Simulation summary

According to DFT-LDA, Al1 As1 Ga1 Sb1 (space group R3m, rhombohedral) has a calculated band gap of 0.00 eV. At the GGA-PBE level, Al2 N3 Sc1 (space group Cm, monoclinic) shows a calculated band gap of 3.48 eV.